Calculations on C$_6$H$_2$BrF$_3$ in Pc, no. 7 with r2SCAN+rVV10 yield a C 2p PDOS per atom integrated over occupied states of 2.5, a centroid of the occupied C 2p PDOS (E$_{VBM}$ = 0) of -5.17 eV, a H 1s PDOS per atom integrated over occupied states of 0.7, a centroid of the occupied H 1s PDOS (E$_{VBM}$ = 0) of -5.99 eV, a Br 4p PDOS per atom integrated over occupied states of 5.0 and a centroid of the occupied Br 4p PDOS (E$_{VBM}$ = 0) of -2.32 eV.
With r2SCAN+rVV10, we obtain for C$_3$H$_6$N$_6$O$_5$ in P2$_1$/c, no. 14 a N 2p PDOS per atom integrated over occupied states of 3.1 and a centroid of the occupied N 2p PDOS (E$_{VBM}$ = 0) of -6.07 eV.
With r2SCAN+U, we obtain for Fe2 O4 Y1 in P-1, no. 2 an Y 4d PDOS per atom integrated over occupied states of 1.2, a centroid of the occupied Y 4d PDOS (E$_{VBM}$ = 0) of -4.21 eV, a Fe 3d PDOS per atom integrated over occupied states of 5.9, a centroid of the occupied Fe 3d PDOS (E$_{VBM}$ = 0) of -5.16 eV, an O 2p PDOS per atom integrated over occupied states of 5.1 and a centroid of the occupied O 2p PDOS (E$_{VBM}$ = 0) of -3.94 eV.
Calculations on Ca2 In8 Rh1 in P4/mmm, no. 123 with DFT-r2SCAN yield a Rh 4d PDOS per atom integrated over occupied states of 8.5, an occupied Rh 4d band center relative to the Fermi level of -2.40 eV, an In 5s PDOS per atom integrated over occupied states of 1.2, an occupied In 5s band center relative to the Fermi level of -5.39 eV, an In 5p PDOS per atom integrated over occupied states of 2.1 and an occupied In 5p band center relative to the Fermi level of -2.94 eV.
With DFT-r2SCAN, we obtain for Ni1 P1 Si1 Zr1 in P4/nmm, no. 129 a P 3p PDOS per atom integrated over occupied states of 3.8 and an occupied P 3p band center relative to the Fermi level of -4.65 eV.
Calculations on W2N in P63/mmc with DFT-r2SCAN yield a W 5d PDOS per atom integrated over occupied states of 4.6, an occupied W 5d band center relative to the Fermi level of -3.36 eV, a N 2p PDOS per atom integrated over occupied states of 4.1 and an occupied N 2p band center relative to the Fermi level of -6.34 eV.
Calculations on B9 Ba3 Lu1 O18 in P6$_3$/m, no. 176 with DFT-r2SCAN yield a Ba 5p PDOS per atom integrated over occupied states of 5.9, a centroid of the occupied Ba 5p PDOS (E$_{VBM}$ = 0) of -10.03 eV, a Lu 5d PDOS per atom integrated over occupied states of 1.1, a centroid of the occupied Lu 5d PDOS (E$_{VBM}$ = 0) of -2.76 eV, a Lu 4f PDOS per atom integrated over occupied states of 14 and a centroid of the occupied Lu 4f PDOS (E$_{VBM}$ = 0) of -1.05 eV.
With DFT-r2SCAN, we obtain for Ba8IrPt2In in P2/m a Ba 5p PDOS per atom integrated over occupied states of 6.0, an occupied Ba 5p band center relative to the Fermi level of -14.15 eV, an Ir 5d PDOS per atom integrated over occupied states of 8.9, an occupied Ir 5d band center relative to the Fermi level of -1.75 eV, a Pt 5d PDOS per atom integrated over occupied states of 9.6 and an occupied Pt 5d band center relative to the Fermi level of -2.83 eV.
With DFT-r2SCAN, we obtain for Ag4 Ba3 Mg7 in C2/m, no. 12 a Ba 5p PDOS per atom integrated over occupied states of 6.0, an occupied Ba 5p band center relative to the Fermi level of -13.99 eV, an Ag 4d PDOS per atom integrated over occupied states of 9.9 and an occupied Ag 4d band center relative to the Fermi level of -5.08 eV.
With r2SCAN+rVV10, we obtain for Na2TlBiSe4 in P2/m a Se 4p PDOS per atom integrated over occupied states of 4.7 and a centroid of the occupied Se 4p PDOS (E$_{VBM}$ = 0) of -1.81 eV.
Calculations on Pd2 Pt6 Zn1 in P4$_2$/mnm, no. 136 with DFT-r2SCAN yield a Pd 4d PDOS per atom integrated over occupied states of 9.3, an occupied Pd 4d band center relative to the Fermi level of -2.91 eV, a Pt 5d PDOS per atom integrated over occupied states of 9.0, an occupied Pt 5d band center relative to the Fermi level of -3.22 eV, a Zn 3d PDOS per atom integrated over occupied states of 10 and an occupied Zn 3d band center relative to the Fermi level of -7.06 eV.
Calculations on Ga1 Ir1 Sc1 in P-62m, no. 189 with DFT-r2SCAN yield a Ga 4p PDOS per atom integrated over occupied states of 2.3 and an occupied Ga 4p band center relative to the Fermi level of -3.39 eV.
With r2SCAN+U, we obtain for Co2 Ir1 O6 in P4$_2$/mnm, no. 136 a Co 3d PDOS per atom integrated over occupied states of 7.1, a centroid of the occupied Co 3d PDOS (E$_{VBM}$ = 0) of -3.12 eV, an Ir 5d PDOS per atom integrated over occupied states of 6.2, a centroid of the occupied Ir 5d PDOS (E$_{VBM}$ = 0) of -4.82 eV, an O 2p PDOS per atom integrated over occupied states of 4.8 and a centroid of the occupied O 2p PDOS (E$_{VBM}$ = 0) of -4.39 eV.
Calculations on P3 Pd2 Sr1 in P2$_1$/c, no. 14 with DFT-r2SCAN yield a Pd 4d PDOS per atom integrated over occupied states of 9.1, a centroid of the occupied Pd 4d PDOS (E$_{VBM}$ = 0) of -3.53 eV, a P 3p PDOS per atom integrated over occupied states of 3.8 and a centroid of the occupied P 3p PDOS (E$_{VBM}$ = 0) of -3.47 eV.
With DFT-r2SCAN, we obtain for Nb4 S2 Se2 Ta1 in C2/m, no. 12 a S 3p PDOS per atom integrated over occupied states of 4.3 and an occupied S 3p band center relative to the Fermi level of -5.85 eV.
Calculations on Pu2C2Br in C2/c with DFT-r2SCAN yield a Pu 6d PDOS per atom integrated over occupied states of 1.9, an occupied Pu 6d band center relative to the Fermi level of -3.82 eV, a Pu 5f PDOS per atom integrated over occupied states of 5.3, an occupied Pu 5f band center relative to the Fermi level of -1.12 eV, a C 2p PDOS per atom integrated over occupied states of 2.9 and an occupied C 2p band center relative to the Fermi level of -4.17 eV.